## tetragonal Sr₂ScO₄ (I4/mmm, tetragonal)
r²SCAN results
remark: doubtful: the average over energy may be far from the value at the Fermi level itself, and can even change the other way
mean density of states in a window of roughly ±0.2 eV centred on EF: 1.232 states/eV per atom

## Mo2CuAl5 (P4/mmm)
LDA results
mean density of states in a window of roughly ±0.2 eV centred on EF: 0.129 states/eV per atom

## orthorhombic MgScInSi (Pmmm, orthorhombic), on the lattice of MgScInAl
AM05 results
mean density of states in a window of roughly ±0.2 eV centred on EF: 0.477 states/eV per atom
mean Fermi velocity ⟨vF⟩: 6.005 10⁵ m/s

## tetragonal ZrPtGe₂ (P4/nmm, tetragonal)
r²SCAN results
mean density of states in a window of roughly ±0.2 eV centred on EF: 0.482 states/eV per atom

## rhombohedral InB₄N₄P (R3m, rhombohedral)
AM05 results
mean density of states in a window of roughly ±0.2 eV centred on EF: 0.124 states/eV per atom

## hcp aluminum, +1.6% uniaxial strain along [0001]
GW (G0W0@PBEsol) results
remark: doubtful: the k-mesh, or the interpolation on it, may be too coarse
mean density of states in a window of roughly ±0.2 eV centred on EF: 0.417 states/eV per atom

## hexagonal SrPd₂Al₃ (P6/mmm, hexagonal)
r²SCAN results
mean density of states in a window of roughly ±0.2 eV centred on EF: 0.554 states/eV per atom

## tetragonal NbPd₂Al (P4/mmm, tetragonal)
v2-sregTM results
mean density of states in a window of roughly ±0.2 eV centred on EF: 0.597 states/eV per atom
mean Fermi velocity ⟨vF⟩: 4.665 10⁵ m/s